Computed values

We ran rev-vdW-DF2 on Ni(cyclo[CCHCHCHCH])Cp adsorbed on Si-terminated NiSi2(111) and found that its nearest-neighbour Ni_ads–Si_surf distance is 2.32 angstrom, its minimum Ni(ads)-Ni(surf) bond distance is 2.51 angstrom, its nearest-neighbour C_ads–Si_surf distance is 1.87 angstrom, its longest intra-adsorbate Ni-C bond length is 2.25 angstrom and its d_max(C-C) within the adsorbate is 1.51 angstrom.